Calculated properties

| Formula | Symmetry | Theory | Remark | Result |
|---|---|---|---|---|
| monoclinic GeC₃O₈ | #5 | DFT-PBEsol | - | D_calc 3.702 g/cm³; average distance from each atom to its closest neighbor 1.407 Å; cell length a 5.894 Å; cell length b 5.886 Å; c 6.120 Å; conventional unit-cell parameter β 90.31 degrees |
| CaGa6 | Pm-3m | DFT-r2SCAN | - | D_calc 3.719 g/cm³; average distance from each atom to its closest neighbor 2.596 Å; cell length a 5.893 Å; mean distance d_avg of the 5 nearest atoms from the Ga site 2.490 Å |
| LiVNbO4 | P4322 | DFT-PBEsol | not the ground state | D_calc 4.664 g/cm³; average distance from each atom to its closest neighbor 1.927 Å; cell length a 5.976 Å; c 8.565 Å; mean distance d_avg of the 6 nearest atoms from the V site 2.045 Å |
| tetragonal Sn₃STe₂ | #139 | DFT-PBEsol | - | D_calc 6.198 g/cm³; average distance from each atom to its closest neighbor 2.952 Å; cell length a 4.341 Å; c 18.29 Å; mean distance d_avg of the 6 nearest atoms from the Sn site 3.069 Å |